Computed values

- WRuIr2 in I-4m2: r²SCAN (remark: without LO-TO splitting) maximum zone-center phonon frequency (no LO-TO splitting) 179 cm-1
- Cd₆Ga₂N in No. 225: GGA-PBEsol (remark: without LO-TO splitting) maximum zone-center phonon frequency (no LO-TO splitting) 324 cm-1
- NiAl2 in Cmmm: r²SCAN (remark: without LO-TO splitting) maximum zone-center phonon frequency (no LO-TO splitting) 416 cm-1
- PdTeSe in No. 14, -0.8% uniaxial strain along [010]: rVV10 (remark: without LO-TO splitting) maximum zone-center phonon frequency (no LO-TO splitting) 190 cm-1